Relaxed structures from a DFT study of these cases:
- an O vacancy with added N near the interface of amorphous Al2O3 on amorphous InGaZnO4
- an O vacancy near the interface of amorphous Al2O3 on amorphous InGaZnO4

They can include metastable forms and reference structures, such as a clean host or a free molecule. Learned potentials proposed many of the starting structures, and made any amorphous part.

A periodic cell (Al52Ga20In20NO157Zn20, charge +5), relaxed in HSE06:
270
Lattice="11 0 0 0 11 0 0 0 25.6374" pbc="T T T"
Ga 8.299 3.649 0.209
O 0.299 9.966 0.217
O 7.587 9.427 0.274
In 2.593 3.959 0.454
Zn 6.871 0.188 0.588
Zn 3.503 0.624 0.649
O 5.709 7.157 0.555
O 9.15 5.181 0.944
Ga 5.733 5.294 0.995
In 3.635 7.498 1.018
In 9.462 9.094 0.992
In 0.053 6.159 1.087
O 1.477 7.75 1.113
O 5.893 3.19 1.195
O 3.894 5.36 1.374
Zn 10.865 3.005 1.562
O 3.368 9.933 1.615
O 0.39 1.081 1.697
O 3.087 2.265 1.686
O 8.953 2.625 1.651
Zn 1.51 9.692 1.748
O 0.929 4.498 2.23
O 5.911 0.28 2.35
O 9.719 7.484 2.446
Ga 5.789 2.089 2.59
O 8.92 10.472 2.568
Zn 8.543 5.735 2.71
O 6.526 5.639 2.751
Ga 10.441 0.378 3.045
O 4.444 7.785 2.997
O 0.479 9.801 3.41
In 4.36 9.942 3.406
Ga 2.874 2.172 3.467
Zn 8.71 2.815 3.511
O 1.182 6.837 3.717
Zn 5.006 4.799 3.762
Ga 10.801 8.034 3.831
O 4.653 2.789 3.9
Ga 1.454 4.996 3.93
O 7.063 1.949 4.021
In 7.521 10.858 4.038
In 6.207 7.434 4.136
O 9.402 4.474 4.223
Zn 3.016 7.233 4.179
O 3.071 0.526 4.324
O 10.038 1.476 4.471
O 1.715 3.087 4.533
O 3.286 5.287 4.543
O 6.077 9.511 4.495
O 8.069 7.133 4.95
O 3.057 8.985 5.013
Zn 1.566 10.198 4.981
Zn 10.846 3.276 5.268
O 6.336 4.462 5.311
Ga 5.93 2.685 5.497
O 10.689 8.353 5.61
O 0.879 5.051 5.83
In 8.431 5.272 5.839
O 5.162 6.982 5.912
O 8.447 10.418 5.945
Zn 3.658 0.854 6.139
In 2.78 4.221 6.348
O 4.272 2.615 6.573
Zn 0.464 6.78 6.582
In 8.845 8.362 6.61
O 0.819 10.92 6.591
In 9.878 0.769 6.657
O 6.93 1.694 6.666
In 4.004 8.393 6.767
O 9.984 2.839 6.973
Zn 5.748 5.478 6.96
O 4.574 10.473 7.058
O 9.625 6.422 7.266
O 1.865 7.911 7.466
O 7.481 4.821 7.646
In 6.845 10.803 7.565
O 7.204 8.76 7.806
Ga 0.956 9.556 7.811
O 2.141 3.236 8.038
O 4.217 4.949 7.987
In 7.793 2.825 8.285
O 10.279 9.22 8.492
O 8.573 0.799 8.552
Ga 4.107 2.915 8.577
In 0.225 3.233 8.693
Zn 8.693 5.736 8.873
O 4.32 8.42 8.854
Ga 4.102 10.36 8.904
O 0.233 1.226 9.24
O 5.95 2.721 9.179
O 2.191 9.957 9.171
O 3.719 1.167 9.263
Zn 2.37 7.882 9.45
O 9.319 3.841 9.52
O 5.897 10.534 9.543
In 6.353 8.327 9.629
Ga 4.517 5.422 9.794
Zn 1.939 0.759 9.951
O 6.12 6.251 9.994
Ga 10.168 8.213 10.045
O 8.603 7.254 10.068
In 9.696 0.373 10.268
O 3.848 3.772 10.319
Zn 5.532 1.364 10.426
O 0.692 7.264 10.38
O 3.305 6.585 10.682
O 0.775 4.112 10.799
O 9.979 9.597 11.319
Ga 2.47 3.348 11.43
O 7.717 0.888 11.457
In 9.824 3.635 11.548
Zn 7.568 6.484 11.54
O 2.148 1.587 11.696
O 5.78 8.591 11.745
In 1.382 5.989 11.846
Ga 4.152 7.75 11.858
O 3.193 9.398 11.933
O 10.282 1.633 12.028
O 5.009 1.14 12.242
O 8.285 4.718 12.277
N 8.071 0.586 12.587
Zn 4.896 10.281 12.555
O 2.637 4.579 12.748
Ga 0.909 1.191 12.968
O 6.068 6.279 12.957
Ga 9.701 8.966 13.048
O 8.256 7.847 13.058
O 0.459 7.981 13.313
Ga 2.073 9.05 13.347
O 3.373 7.196 13.413
O 7.611 1.317 13.52
Al 7.108 4.907 13.545
Zn 4.275 5.219 13.469
O 0.013 5.294 13.515
Ga 5.664 2.027 13.63
O 5.764 3.792 13.638
Ga 6.526 8.082 13.724
O 1.252 10.656 13.897
O 6.073 9.907 14.105
O 0.854 2.421 14.287
Al 10.883 3.847 14.507
Al 0.374 6.697 14.593
O 9.544 9.972 14.583
O 9.315 3.186 14.964
O 2.9 9.087 15.038
O 7.395 5.554 15.129
In 9.272 1.008 15.176
O 5.313 1.423 15.336
Al 3.555 7.416 15.339
O 4.094 5.619 15.443
O 1.862 6.532 15.447
O 5.648 7.54 15.393
O 10.059 7.107 15.63
Al 6.08 10.805 15.636
Al 1.832 10.316 15.735
O 3.026 3.296 15.834
Al 5.764 5.71 16.007
Al 9.769 8.878 16.019
O 0.603 4.167 16.091
Al 2.443 4.951 16.089
Al 1.394 2.412 16.153
O 7.7 0.195 16.291
O 2.218 0.894 16.278
Al 8.492 6.424 16.263
O 8.142 8.244 16.392
O 0.358 9.558 16.437
Al 4.542 2.67 16.483
O 10.583 1.732 16.666
O 5.705 4.029 16.793
O 5.418 9.708 16.833
Al 9.642 3.336 16.855
Al 6.48 8.236 16.979
O 8.855 4.946 17.197
O 3.797 7.583 17.274
O 7.987 2.606 17.367
O 6.727 6.35 17.415
Al 7.227 4.148 17.694
O 2.628 10.041 17.651
O 2.427 5.152 17.835
Al 7.781 0.962 17.915
Al 4.1 9.213 17.893
O 4.239 1.8 17.953
O 1.528 2.507 18.077
Al 2.57 0.927 18.187
Al 0.896 9.465 18.167
Al 2.681 6.776 18.413
O 10.254 3.39 18.592
O 1.309 7.818 18.593
O 6.372 0.384 18.736
Al 10.852 1.673 18.705
Al 1.133 4.206 18.713
O 6.701 8.433 18.749
O 10.166 8.988 18.694
O 9.275 0.675 18.786
O 0.848 0.125 18.851
O 0.073 5.614 18.984
Al 7.181 6.733 19.198
Al 9.411 4.931 19.315
O 8.911 6.714 19.297
Al 10.654 7.321 19.348
O 7.436 4.607 19.378
Al 5.011 1.367 19.539
O 4.498 9.225 19.651
Al 9.434 10.198 19.738
O 3.287 0.709 19.913
Al 6.318 9.858 19.88
O 3.468 6.637 19.971
O 1.918 4.151 20.354
O 5.934 6.292 20.358
O 0.451 1.848 20.47
O 5.898 2.691 20.454
O 7.941 10.103 20.563
Al 0.945 0.126 20.755
Al 6.099 4.523 20.799
Al 4.839 7.662 20.769
O 1.961 9.635 20.831
O 5.504 0.231 20.971
Al 3.672 10.261 21.029
O 9.694 4.671 21.061
Al 2.951 5.391 21.099
O 0.024 7.365 21.078
O 10.397 10.349 21.144
Al 1.326 2.919 21.497
O 6.201 8.679 21.474
O 4.38 4.503 21.672
Al 6.536 1.552 21.787
Al 1.595 8.093 21.789
Al 0.075 5.68 21.888
O 3.617 8.297 21.976
O 8.204 2.193 22.155
O 1.853 6.259 22.152
Al 7.582 9.529 22.189
Al 8.737 3.939 22.335
O 7.143 4.746 22.303
O 2.72 2.378 22.489
O 0.997 0.402 22.557
O 0.529 3.954 22.626
O 3.811 10.839 22.82
Al 4.149 3.286 22.925
Al 10.593 10.193 22.909
O 9.063 9.002 23.031
O 7.039 0.061 23.059
O 5.583 2.265 23.14
Al 2.453 0.819 23.318
O 10.042 5.852 23.345
O 0.759 8.812 23.286
O 5.071 6.485 23.515
Al 4.195 7.959 23.596
Al 6.588 5.731 23.674
Al 5.342 10.85 23.72
Al 8.597 1.554 23.791
Al 9.369 7.395 23.797
O 9.228 3.453 24.077
O 9.958 0.48 24.178
O 7.647 7.09 24.18
O 5.441 9.135 24.212
Al 10.984 4.113 24.265
O 4.09 3.457 24.691
O 2.895 8.106 24.755
O 2.097 0.683 24.988
Al 5.713 2.607 25.029
Al 1.1 8.425 25.002
O 6.687 4.571 25.077
Al 6.615 8.189 25.14
O 5.175 0.787 25.246
O 7.484 1.902 25.154
O 1.097 5.153 25.207
O 0.404 2.688 25.314
O 10.326 7.689 25.269
Al 0.378 0.849 25.461

A periodic cell (Al52Ga20In20NO157Zn20, charge +5), relaxed in HSE06:
270
Lattice="11 0 0 0 11 0 0 0 25.6374" pbc="T T T"
O 7.573 9.459 0.247
O 0.268 9.907 0.206
Ga 8.288 3.677 0.3
In 2.593 3.929 0.509
Zn 6.899 0.227 0.625
O 5.672 7.168 0.574
Zn 3.535 0.57 0.66
Ga 5.708 5.297 1.035
In 3.59 7.484 1.035
In 9.429 9.064 0.973
O 9.062 5.214 1.061
In 10.993 6.126 1.129
O 1.427 7.71 1.101
O 5.903 3.185 1.214
O 3.863 5.352 1.372
Zn 10.905 2.907 1.616
O 3.319 9.88 1.621
O 0.4 0.983 1.72
O 3.092 2.207 1.708
O 9.001 2.592 1.658
Zn 1.455 9.645 1.772
O 0.928 4.433 2.213
O 5.833 0.275 2.34
O 9.656 7.508 2.431
O 8.834 10.491 2.506
Ga 5.692 2.088 2.608
O 6.427 5.616 2.792
Zn 8.45 5.806 2.826
Ga 10.364 0.338 3.043
O 4.339 7.739 3.031
O 0.393 9.757 3.419
In 4.256 9.897 3.442
Ga 2.789 2.125 3.49
Zn 8.637 2.8 3.505
O 1.052 6.76 3.656
Zn 4.909 4.789 3.84
Ga 10.722 7.999 3.846
O 4.556 2.76 3.923
Ga 1.36 4.931 3.947
O 6.987 1.952 4.014
In 7.413 10.847 3.984
Zn 2.874 7.177 4.161
In 6.075 7.388 4.202
O 2.965 0.471 4.331
O 9.322 4.436 4.256
O 9.97 1.445 4.457
O 1.6 3.034 4.53
O 5.985 9.482 4.494
O 3.164 5.253 4.569
O 7.999 7.036 4.844
O 2.92 8.918 5.011
Zn 1.455 10.163 5.01
Zn 10.736 3.265 5.338
O 6.184 4.458 5.363
Ga 5.788 2.683 5.53
O 10.599 8.289 5.625
O 0.76 5.016 5.837
O 8.357 10.351 5.843
In 8.279 5.188 5.853
O 5.089 6.93 5.997
Zn 3.52 0.802 6.168
In 2.626 4.163 6.397
In 8.709 8.291 6.519
In 9.751 0.726 6.57
O 4.107 2.555 6.579
O 0.703 10.86 6.626
O 6.757 1.63 6.651
Zn 0.297 6.705 6.656
In 3.838 8.309 6.775
O 9.87 2.766 7.011
O 4.416 10.401 7.058
Zn 5.654 5.507 7.224
O 9.432 6.394 7.289
O 1.733 7.836 7.507
In 6.662 10.725 7.47
O 7.399 4.641 7.615
O 7.083 8.714 7.693
Ga 0.871 9.483 7.835
O 3.968 4.825 7.97
O 1.925 3.113 8.065
In 7.645 2.704 8.332
O 8.415 0.671 8.406
Ga 3.902 2.863 8.589
O 10.194 9.225 8.571
In 0.017 3.209 8.811
O 4.193 8.384 8.837
Ga 3.997 10.297 8.933
Zn 8.398 5.633 8.952
O 5.771 2.698 9.196
O 2.075 9.909 9.214
O 3.577 1.105 9.267
O 0.019 1.226 9.42
O 5.926 6.115 9.354
Zn 2.365 7.858 9.547
In 6.253 8.179 9.489
O 5.803 10.486 9.518
O 9.099 3.791 9.596
Ga 4.346 5.333 9.781
Zn 1.776 0.722 9.916
O 8.496 7.227 10.017
In 9.554 10.972 9.957
Ga 10.115 8.071 10.061
Zn 5.325 1.318 10.397
O 3.64 3.717 10.38
O 0.684 7.25 10.415
O 0.532 4.141 10.819
O 3.301 6.53 10.767
O 8.534 1.557 11.337
O 9.793 9.445 11.281
Ga 2.153 3.35 11.379
O 1.885 1.58 11.63
O 6.113 8.287 11.588
In 9.514 3.842 11.678
Zn 7.792 7.09 11.825
In 1.459 6.193 12.005
O 3.655 9.197 11.97
O 7.972 5.136 12.07
Ga 4.434 7.42 12.059
O 5.097 0.929 12.22
N 7.832 1.005 12.189
Zn 5.396 10.036 12.382
O 5.383 5.951 12.693
O 2.256 4.386 12.914
O 10.335 0.34 13.06
Ga 1.053 1.021 13.14
O 7.616 1.732 13.195
Ga 10.025 9.391 13.194
Al 6.741 4.987 13.258
O 8.521 8.06 13.312
O 3.077 7.155 13.417
Ga 2.471 9.043 13.382
O 0.617 8.327 13.467
Ga 5.609 1.874 13.626
O 9.903 3.257 13.585
Zn 3.998 4.822 13.565
O 0.168 5.693 13.598
O 5.66 3.649 13.66
O 1.91 10.695 13.981
Al 0.444 3.976 14.083
O 6.33 10.091 14.187
O 1.229 2.392 14.284
Ga 7.217 8.532 14.467
Al 0.52 7.011 14.716
O 7.322 5.636 14.838
In 9.447 0.968 14.871
O 9.478 9.868 14.953
O 3.26 9.09 15.155
O 5.248 1.413 15.368
O 4.097 5.627 15.433
Al 3.638 7.399 15.388
O 5.683 7.552 15.37
O 1.928 6.684 15.696
Al 2.146 10.34 15.746
Al 6.15 10.923 15.746
O 10.174 7.215 15.802
O 3.076 3.379 15.9
O 0.66 4.212 15.927
Al 5.802 5.698 15.891
Al 8.588 6.411 15.916
Al 1.449 2.446 16.075
O 7.773 0.453 16.177
Al 2.432 5.018 16.165
O 8.02 8.18 16.217
O 10.544 1.937 16.341
O 2.277 0.947 16.383
Al 9.939 8.922 16.375
O 0.648 9.555 16.383
Al 4.596 2.726 16.472
O 5.806 4.031 16.679
Al 9.823 3.466 16.881
O 8.915 4.989 16.881
O 5.558 9.717 16.876
Al 6.409 8.103 17.032
O 8.135 2.757 17.326
O 6.731 6.261 17.383
O 3.983 7.586 17.383
Al 7.315 4.283 17.584
O 2.795 10.115 17.708
Al 7.903 1.109 17.819
O 2.498 5.178 17.913
Al 4.228 9.248 17.921
O 4.32 1.911 17.983
O 1.511 2.55 18.086
Al 1.09 9.537 18.101
Al 2.668 1.022 18.2
Al 2.765 6.823 18.447
O 10.138 9.033 18.364
O 10.314 3.441 18.602
O 1.38 7.891 18.606
O 6.506 0.472 18.669
O 9.385 0.741 18.711
O 6.769 8.386 18.748
Al 10.932 1.735 18.808
Al 1.207 4.249 18.765
O 0.905 0.15 18.854
O 0.112 5.643 18.892
Al 7.253 6.678 19.184
O 7.572 4.691 19.3
O 8.992 6.762 19.299
Al 10.731 7.336 19.268
Al 9.474 4.973 19.369
Al 5.141 1.442 19.521
Al 9.509 10.223 19.615
O 4.598 9.274 19.67
Al 6.409 9.893 19.831
O 3.373 0.799 19.915
O 3.496 6.673 20.03
O 1.915 4.2 20.424
O 5.982 6.29 20.357
O 0.5 1.858 20.517
O 6.014 2.759 20.466
O 8.039 10.11 20.491
Al 1.02 0.119 20.746
Al 4.91 7.69 20.8
O 2.081 9.678 20.819
O 5.615 0.293 20.913
Al 6.142 4.553 20.858
O 9.815 4.647 21.041
O 0.134 7.389 20.994
O 10.487 10.273 21.035
Al 3.777 10.356 20.995
Al 2.987 5.43 21.161
O 6.27 8.717 21.458
Al 1.334 2.952 21.558
O 4.402 4.501 21.697
Al 6.628 1.621 21.828
Al 1.682 8.125 21.776
Al 0.105 5.735 21.898
O 3.661 8.288 21.997
Al 7.634 9.587 22.141
O 8.277 2.316 22.244
O 1.866 6.276 22.216
O 7.201 4.817 22.331
O 1.02 0.385 22.537
O 2.713 2.389 22.544
Al 8.866 4.145 22.454
O 0.516 3.972 22.692
O 3.882 10.893 22.773
Al 10.621 10.183 22.859
O 7.055 0.085 23.018
Al 4.16 3.291 22.962
O 9.092 9.037 22.991
O 5.618 2.314 23.149
O 9.825 5.888 23.153
Al 2.479 0.787 23.319
O 0.783 8.808 23.256
O 5.062 6.474 23.514
Al 4.186 7.946 23.626
Al 6.587 5.753 23.715
Al 5.384 10.856 23.723
Al 8.694 1.656 23.848
Al 9.305 7.424 23.769
O 10.008 0.5 24.16
O 9.318 3.495 24.207
O 7.61 7.14 24.21
O 5.409 9.146 24.226
Al 0.094 3.938 24.361
O 4.089 3.448 24.723
O 2.87 8.07 24.758
O 2.134 0.543 24.978
Al 5.734 2.621 25.046
Al 1.074 8.38 24.987
O 6.684 4.586 25.105
O 5.2 0.797 25.241
O 7.512 1.928 25.17
O 1.047 5.117 25.241
O 10.306 7.639 25.218
Al 6.575 8.217 25.174
O 0.552 2.576 25.37
Al 0.424 0.748 25.48

A periodic cell (Al52Ga20In20NO157Zn20, charge +4, net moment 1 μB), relaxed in HSE06:
270
Lattice="11 0 0 0 11 0 0 0 25.6374" pbc="T T T"
O 0.299 9.924 0.24
Ga 8.311 3.675 0.301
O 7.609 9.455 0.28
In 2.63 3.949 0.543
Zn 6.898 0.212 0.631
O 5.723 7.183 0.599
Zn 3.557 0.592 0.71
O 9.122 5.212 1.038
Ga 5.755 5.316 1.039
In 9.463 9.069 1.028
In 0.044 6.138 1.123
In 3.648 7.525 1.057
O 1.474 7.724 1.113
O 5.94 3.201 1.218
O 3.912 5.38 1.397
Zn 10.932 2.927 1.627
O 0.43 1.006 1.743
O 9.022 2.612 1.675
O 3.373 9.905 1.686
O 3.123 2.224 1.756
Zn 1.512 9.657 1.785
O 0.971 4.454 2.221
O 5.87 0.283 2.345
O 9.735 7.491 2.475
Ga 5.789 2.085 2.606
O 8.926 10.468 2.594
O 6.523 5.636 2.794
Zn 8.551 5.745 2.827
O 4.466 7.782 3.035
Ga 10.456 0.343 3.104
Zn 8.737 2.789 3.544
O 0.494 9.765 3.455
In 4.383 9.946 3.49
Ga 2.906 2.125 3.556
O 1.179 6.781 3.671
Zn 5.018 4.808 3.84
O 4.669 2.795 3.917
Ga 1.441 4.941 3.949
Ga 10.826 7.998 3.875
O 7.075 1.938 4.013
In 7.592 10.882 4.135
Zn 3.007 7.194 4.167
In 6.237 7.433 4.167
O 9.401 4.45 4.262
O 3.125 0.519 4.465
O 10.039 1.446 4.511
O 1.686 3.047 4.539
O 6.145 9.507 4.503
O 3.266 5.262 4.577
O 8.103 7.07 4.965
O 3.056 8.923 5.027
Zn 1.628 10.208 4.98
O 6.346 4.418 5.348
Zn 10.836 3.2 5.358
Ga 5.872 2.647 5.51
O 10.707 8.268 5.654
O 0.829 5.009 5.809
In 8.432 5.211 5.901
O 5.194 6.932 5.922
O 8.524 10.381 5.998
In 2.73 4.241 6.409
Zn 3.5 0.853 6.46
O 6.873 1.618 6.629
O 4.218 2.656 6.566
Zn 0.427 6.69 6.647
O 0.898 10.865 6.621
In 8.86 8.312 6.66
In 4.002 8.309 6.781
In 9.947 0.694 6.877
Zn 5.741 5.423 6.995
O 4.601 10.362 7.037
O 9.913 2.804 7.051
O 9.602 6.339 7.347
O 1.886 7.791 7.47
In 6.784 10.735 7.522
O 7.458 4.748 7.691
O 7.169 8.71 7.798
Ga 0.974 9.427 7.766
O 4.177 4.96 7.998
O 2.019 3.305 8.081
In 7.778 2.736 8.264
O 10.266 9.116 8.391
O 8.479 0.684 8.557
Ga 4.078 2.87 8.574
O 3.455 1.089 8.764
In 0.134 3.225 8.86
O 4.302 8.367 8.87
Ga 4.067 10.307 8.898
Zn 8.651 5.596 8.976
O 0.076 1.122 9.108
O 5.896 2.611 9.105
O 2.146 9.852 9.182
Zn 2.358 7.829 9.487
In 6.326 8.281 9.619
O 5.819 10.53 9.567
O 9.191 3.692 9.677
Zn 1.823 0.717 9.786
Ga 4.466 5.387 9.811
O 6.066 6.215 10.012
O 8.535 7.225 10.021
Ga 10.118 8.142 9.965
In 9.588 0.341 10.318
O 3.846 3.703 10.295
O 0.629 7.174 10.3
Zn 5.835 1.335 10.474
O 3.268 6.541 10.724
O 0.729 3.942 10.836
O 9.896 9.505 11.23
O 7.829 1.432 11.287
Ga 2.453 3.264 11.391
O 2.163 1.477 11.54
Zn 7.52 6.52 11.537
In 1.252 5.826 11.718
O 5.781 8.577 11.72
In 9.303 3.204 11.815
Ga 4.163 7.694 11.891
O 3.222 9.362 11.918
O 10.337 1.344 12.066
O 4.963 1.181 12.174
O 8.073 4.766 12.2
N 7.704 0.577 12.342
Zn 4.926 10.304 12.456
O 2.618 4.532 12.685
Ga 0.996 1.149 12.913
O 5.931 6.33 12.982
Ga 9.685 8.933 12.978
O 8.218 7.826 13.063
O 0.458 8.066 13.305
O 7.481 1.319 13.441
Ga 2.122 9.037 13.35
Al 6.975 4.949 13.513
Zn 4.176 5.21 13.487
O 0.095 5.401 13.476
O 3.358 7.23 13.469
Ga 5.65 2.019 13.599
O 5.67 3.802 13.685
Ga 6.487 8.116 13.707
O 1.341 10.669 13.909
O 9.425 3.122 14.054
O 5.993 9.903 14.097
O 1.08 2.481 14.16
Al 0.002 3.848 14.278
O 9.536 10.015 14.46
Al 0.415 6.766 14.552
In 9.189 1.097 14.851
O 7.377 5.567 15.092
O 2.9 9.101 15.086
O 5.259 1.445 15.325
Al 3.563 7.447 15.357
O 5.649 7.563 15.422
O 4.088 5.646 15.476
O 1.851 6.56 15.494
O 10.063 7.183 15.546
Al 6.073 10.845 15.595
Al 1.818 10.352 15.703
O 2.987 3.344 15.869
Al 9.759 8.958 15.901
Al 1.355 2.424 16.049
O 0.447 4.15 15.998
Al 5.769 5.744 16.005
Al 2.46 5.002 16.107
O 7.719 0.268 16.178
Al 8.518 6.476 16.164
O 2.186 0.925 16.293
O 10.493 1.849 16.346
O 8.154 8.295 16.348
O 0.327 9.622 16.425
Al 4.54 2.713 16.457
O 5.726 4.058 16.79
O 5.438 9.758 16.836
Al 9.798 3.43 16.895
Al 6.5 8.282 16.958
O 8.922 4.999 17.089
O 8.083 2.69 17.229
O 3.808 7.611 17.297
O 6.779 6.368 17.399
Al 7.293 4.213 17.621
O 2.625 10.085 17.669
Al 7.854 1.035 17.791
O 2.408 5.177 17.85
O 4.237 1.862 17.944
Al 4.102 9.256 17.874
O 1.456 2.529 18.057
Al 0.883 9.51 18.148
Al 2.573 0.973 18.169
Al 2.678 6.814 18.418
O 10.265 3.41 18.626
O 1.31 7.86 18.573
O 6.451 0.482 18.679
O 9.319 0.744 18.744
O 6.731 8.471 18.728
O 10.186 9.033 18.736
Al 10.882 1.72 18.834
Al 1.154 4.236 18.757
O 0.853 0.162 18.885
O 0.08 5.64 18.973
Al 7.208 6.771 19.174
O 7.499 4.63 19.332
O 8.933 6.747 19.335
Al 10.674 7.362 19.35
Al 9.421 4.969 19.354
Al 5.069 1.439 19.505
O 4.523 9.274 19.635
Al 9.463 10.269 19.735
Al 6.353 9.923 19.832
O 3.306 0.788 19.899
O 3.465 6.665 19.977
O 5.952 6.316 20.329
O 1.935 4.178 20.393
O 0.489 1.879 20.536
O 5.952 2.743 20.468
O 7.963 10.165 20.545
Al 0.989 0.141 20.79
Al 6.149 4.559 20.811
Al 4.858 7.704 20.753
O 5.534 0.289 20.911
O 2.028 9.679 20.862
O 9.771 4.653 21.05
Al 3.731 10.364 20.991
Al 2.977 5.429 21.13
O 0.091 7.394 21.07
O 10.416 10.406 21.158
O 6.219 8.718 21.446
Al 1.357 2.956 21.557
O 4.402 4.533 21.692
Al 6.588 1.609 21.822
Al 1.651 8.12 21.807
Al 0.084 5.72 21.902
O 3.637 8.254 21.997
O 8.247 2.3 22.247
O 1.86 6.261 22.198
Al 7.59 9.575 22.165
O 7.185 4.822 22.318
Al 8.835 4.115 22.443
O 1.034 0.418 22.59
O 2.737 2.41 22.556
O 0.525 3.974 22.682
O 3.862 10.875 22.794
Al 10.608 10.217 22.925
O 7.011 0.083 23.021
Al 4.173 3.333 22.97
O 9.065 9.043 23.021
O 5.616 2.333 23.159
O 9.855 5.878 23.204
O 0.772 8.825 23.294
Al 2.496 0.817 23.354
O 5.063 6.463 23.577
Al 4.2 7.942 23.623
Al 6.6 5.756 23.713
Al 5.363 10.848 23.738
Al 9.33 7.431 23.786
Al 8.694 1.661 23.854
O 10.001 0.505 24.207
O 9.319 3.483 24.192
O 7.627 7.138 24.208
O 5.435 9.138 24.232
Al 0.098 3.962 24.353
O 4.107 3.468 24.741
O 2.9 8.106 24.776
O 2.159 0.579 25.02
Al 5.746 2.624 25.05
Al 1.1 8.404 25.012
O 6.719 4.596 25.108
O 5.202 0.801 25.249
O 7.519 1.925 25.181
O 1.087 5.118 25.24
O 10.324 7.659 25.249
Al 6.612 8.221 25.18
O 0.539 2.595 25.375
Al 0.442 0.771 25.51
